Computed values

Crystal & Symmetry & Functional & Formation energy per atom [eV/atom] \\
\hline
trigonal ZnLiNaS$_2$ & P3m1 & r²SCAN+rVV10 & -1.3 \\
tetragonal Cs$_2$HAuBr$_6$ & I4/mmm & PET-OMat-S (machine-learned potential) & -1.0 \\